Computed values

Compound & Space group & Functional & Remark & Energy relative to the P4/mmm order [meV/atom] \\
\hline
ordered PbS0.5Se0.5 & Imma & PBE & doubtful: it includes the strain energy of another functional's geometry & -4.481 \\
Pb1 S2 Sn1 & Fd-3m & PBE & - & -1.208 \\